According to OFR2, Hf3Al4B2 (R32) (remark: doubtful: the cell and its end members may not have kept one structure) has an energy relative to the composition-weighted average of HfB2 and HfAl2 in their P6/mmm forms of 347.3 meV per atom.